DFT results

Task: estimate the HSE06 result for an O vacancy in amorphous In-Ga oxide (In:Ga = 1:2) (Fermi level at the conduction band minimum, against ½O2) (remark: a learned potential made the glass; not checked against measurements; some of its traps are shallow in r2SCAN, and may ionise in a larger cell).
Answer: root-mean-square deviation of the formation energy from its site average, charge 0 0.40 eV

Q: What does HSE06 (relaxed in HSE06) give for O interstitial in an amorphous In-Zn mixed oxide (In:Zn = 5:1 by moles of metal) (E$_F$ at the CBM, referenced to ½O$_2$) (remark: a learned potential made the glass; not checked against measurements, and a related check on crystals missed)?
A: The root-mean-square deviation of the formation energy from its site average, charge 0 is 0.21 eV, the root-mean-square deviation of the formation energy from its site average, charge -1 is 0.28 eV and the root-mean-square deviation of the formation energy from its site average, charge -2 is 0.29 eV.

Task: estimate the HSE06 (relaxed in HSE06) result for interstitial H in amorphous In-Ga-Zn oxide (In:Ga:Zn = 5:1:3) (Fermi level at the conduction band minimum, against ½H2) (remark: a learned potential made the glass; not checked against measurements; some of its traps are shallow in r2SCAN, and may ionise in a larger cell).
Answer: root-mean-square deviation of the formation energy from its site average, charge -1 0.31 eV

Task: estimate the HSE06 (relaxed in HSE06) result for interstitial hydrogen in amorphous indium gallium zinc oxide (In:Ga:Zn = 2:2:1) (E$_F$ at the CBM, referenced to ½H$_2$) (remark: a learned potential made the glass; not checked against measurements).
Answer: root-mean-square deviation of the formation energy from its site average, charge +1 0.25 eV and site-to-site standard deviation of the defect formation energy (q = -1, hydride only for q = -1) 0.40 eV

Task: estimate the HSE06 (relaxed in HSE06) result for an O vacancy in amorphous In-Zn oxide (In:Zn = 1:2) (Fermi level at the conduction band minimum, against ½O2) (remark: a learned potential made the glass; not checked against measurements; some of its traps are shallow in r2SCAN, and may ionise in a larger cell).
Answer: root-mean-square deviation of the formation energy from its site average, charge 0 0.33 eV

Q: What does DD-PBE0 give for F interstitial defect in amorphous InGaZnO$_4$ (E$_F$ at the CBM, referenced to ½F$_2$) (remark: a learned potential made the glass; not checked against measurements)?
A: The root-mean-square deviation of the formation energy from its site average, charge -1 is 0.24 eV.

Q: What does r²SCAN give for one H atom captured in an O vacancy in a-InGaZnO_x (In:Ga:Zn = 5:1:6) (Fermi level at the CB minimum, reservoirs ½O$_2$ and ½H$_2$) (remark: a learned potential made the glass; not checked against measurements; some of its traps are shallow in r2SCAN, and may ionise in a larger cell)?
A: The root-mean-square deviation of the formation energy from its site average, charge -1 is 0.64 eV.

Q: What does HISS give for a single N-for-O substitution in an amorphous oxide with cation composition In:Ga:Zn = 2:1:2 (Fermi level at the CB minimum, reservoirs ½N$_2$ and ½O$_2$) (remark: a learned potential made the glass; not checked against measurements, and a related check on crystals missed; a single hole may be bound too weakly)?
A: The root-mean-square deviation of the formation energy from its site average, charge 0 is 0.17 eV.

Q: What does HSE06 give for an O vacancy holding two H in amorphous In-Ga-Zn oxide (In:Ga:Zn = 1:1:2) (Fermi level at the CB minimum, reservoirs ½O$_2$ and ½H$_2$) (remark: a learned potential made the glass; not checked against measurements)?
A: The root-mean-square deviation of the formation energy from its site average, charge +2 is 0.22 eV and the root-mean-square deviation of the formation energy from its site average, charge 0 is 0.29 eV.

Q: What does DD-PBE0 give for interstitial fluorine in amorphous indium gallium zinc oxide (In:Ga:Zn = 1:3:6) (E$_F$ at the CBM, referenced to ½F$_2$) (remark: a learned potential made the glass; not checked against measurements)?
A: The root-mean-square deviation of the formation energy from its site average, charge -1 is 0.32 eV.

Task: estimate the HISS result for an O vacancy binding two H atoms in amorphous In-Ga-O (In:Ga = 1:1) (Fermi level at the CB minimum, reservoirs ½O$_2$ and ½H$_2$) (remark: a learned potential made the glass; not checked against measurements).
Answer: root-mean-square deviation of the formation energy from its site average, charge +2 0.38 eV and root-mean-square deviation of the formation energy from its site average, charge 0 0.31 eV

Task: estimate the HISS result for Cl on O's site in amorphous In-Ga-Zn oxide (In:Ga:Zn = 10:1:1) (Fermi level at the conduction band minimum, against ½Cl2 and ½O2) (remark: a learned potential made the glass; not checked against measurements; the sites that gave a value needn't be typical; some sites trap no further electrons; some of its traps are shallow in r2SCAN, and may ionise in a larger cell).
Answer: root-mean-square deviation of the formation energy from its site average, charge -1 0.49 eV

Q: What does DD-PBE0 give for a single F-for-O substitution in an amorphous oxide with cation composition In:Ga:Zn = 4:2:3 (Fermi level at the CB minimum, reservoirs ½F$_2$ and ½O$_2$) (remark: a learned potential made the glass; not checked against measurements)?
A: The root-mean-square deviation of the formation energy from its site average, charge +1 is 0.31 eV.

Task: estimate the HSE06 result for interstitial fluorine in amorphous indium gallium zinc oxide (In:Ga:Zn = 2:1:3) (E$_F$ at the CBM, referenced to ½F$_2$) (remark: a learned potential made the glass; not checked against measurements).
Answer: root-mean-square deviation of the formation energy from its site average, charge -1 0.23 eV

Task: estimate the r²SCAN result for an O vacancy holding one H in amorphous In-Ga-Zn oxide (In:Ga:Zn = 2:1:1) (Fermi level at the conduction band minimum, against ½O2 and ½H2) (remark: a learned potential made the glass; not checked against measurements; some of its traps are shallow in r2SCAN, and may ionise in a larger cell).
Answer: root-mean-square deviation of the formation energy from its site average, charge -1 0.49 eV

Q: What does HSE06 (relaxed in HSE06) give for O-site Cl in amorphous In-Ga mixed oxide ([In]:[Ga] = 3:1) (Fermi level at the CB minimum, reservoirs ½Cl$_2$ and ½O$_2$) (remark: a learned potential made the glass; not checked against measurements; the sites that gave a value needn't be typical; some sites trap no further electrons; some of its traps are shallow in r2SCAN, and may ionise in a larger cell)?
A: The root-mean-square deviation of the formation energy from its site average, charge -1 is 0.86 eV.

Q: What does r²SCAN give for interstitial O in amorphous In-Ga-Zn oxide (In:Ga:Zn = 2:3:1) (Fermi level at the conduction band minimum, against ½O2) (remark: a learned potential made the glass; not checked against measurements, and a related check on crystals missed)?
A: The root-mean-square deviation of the formation energy from its site average, charge 0 is 0.23 eV and the root-mean-square deviation of the formation energy from its site average, charge -2 is 0.35 eV.

Q: What does r²SCAN give for a single Cl-for-O substitution in an amorphous oxide with cation composition In:Ga:Zn = 1:3:2 (Fermi level at the CB minimum, reservoirs ½Cl$_2$ and ½O$_2$) (remark: a learned potential made the glass; not checked against measurements)?
A: The root-mean-square deviation of the formation energy from its site average, charge +1 is 0.32 eV.

Task: estimate the HSE06 (relaxed in HSE06) result for H interstitial in an amorphous In-Zn mixed oxide (In:Zn = 1:3 by moles of metal) (E$_F$ at the CBM, referenced to ½H$_2$) (remark: a learned potential made the glass; not checked against measurements).
Answer: root-mean-square deviation of the formation energy from its site average, charge +1 0.19 eV

Q: What does HSE06 (relaxed in HSE06) give for interstitial O in amorphous In-Ga oxide (In:Ga = 1:5) (Fermi level at the conduction band minimum, against ½O2) (remark: a learned potential made the glass; not checked against measurements, and a related check on crystals missed)?
A: The root-mean-square deviation of the formation energy from its site average, charge 0 is 0.14 eV, the root-mean-square deviation of the formation energy from its site average, charge -1 is 0.30 eV and the root-mean-square deviation of the formation energy from its site average, charge -2 is 0.42 eV.

Task: estimate the HISS result for interstitial fluorine in amorphous indium gallium zinc oxide (In:Ga:Zn = 3:1:2) (E$_F$ at the CBM, referenced to ½F$_2$) (remark: a learned potential made the glass; not checked against measurements).
Answer: root-mean-square deviation of the formation energy from its site average, charge -1 0.32 eV

Q: What does r²SCAN give for F interstitial in an amorphous In-Zn mixed oxide (In:Zn = 2:1 by moles of metal) (E$_F$ at the CBM, referenced to ½F$_2$) (remark: a learned potential made the glass; not checked against measurements)?
A: The root-mean-square deviation of the formation energy from its site average, charge -1 is 0.28 eV.

Q: What does HSE06 (relaxed in HSE06) give for a single Cl-for-O substitution in an amorphous oxide with cation composition In:Ga:Zn = 1:2:1 (Fermi level at the CB minimum, reservoirs ½Cl$_2$ and ½O$_2$) (remark: a learned potential made the glass; not checked against measurements; some of its traps are shallow in r2SCAN, and may ionise in a larger cell)?
A: The root-mean-square deviation of the formation energy from its site average, charge -1 is 0.59 eV.

Task: estimate the HISS result for interstitial oxygen in amorphous indium gallium zinc oxide (In:Ga:Zn = 1:1:4) (E$_F$ at the CBM, referenced to ½O$_2$) (remark: a learned potential made the glass; not checked against measurements, and a related check on crystals missed).
Answer: root-mean-square deviation of the formation energy from its site average, charge 0 0.27 eV and root-mean-square deviation of the formation energy from its site average, charge -2 0.43 eV

Q: What does DD-PBE0 give for H interstitial in an amorphous In-Zn mixed oxide (In:Zn = 1:1 by moles of metal) (E$_F$ at the CBM, referenced to ½H$_2$) (remark: a learned potential made the glass; not checked against measurements)?
A: The root-mean-square deviation of the formation energy from its site average, charge +1 is 0.18 eV.

Task: estimate the HSE06 (relaxed in HSE06) result for H interstitial in an amorphous Ga-Zn mixed oxide (Ga:Zn = 1:1 by moles of metal) (E$_F$ at the CBM, referenced to ½H$_2$) (remark: a learned potential made the glass; not checked against measurements).
Answer: root-mean-square deviation of the formation energy from its site average, charge +1 0.21 eV and site-to-site standard deviation of the defect formation energy (q = -1, hydride only for q = -1) 0.34 eV

Task: estimate the HISS result for Cl interstitial in an amorphous In-Zn mixed oxide (In:Zn = 1:5 by moles of metal) (E$_F$ at the CBM, referenced to ½Cl$_2$) (remark: a learned potential made the glass; not checked against measurements).
Answer: root-mean-square deviation of the formation energy from its site average, charge -1 0.34 eV

Task: estimate the r²SCAN result for interstitial hydrogen in amorphous indium gallium zinc oxide (In:Ga:Zn = 3:2:1) (E$_F$ at the CBM, referenced to ½H$_2$) (remark: a learned potential made the glass; not checked against measurements; some of its traps are shallow in r2SCAN, and may ionise in a larger cell).
Answer: root-mean-square deviation of the formation energy from its site average, charge -1 0.42 eV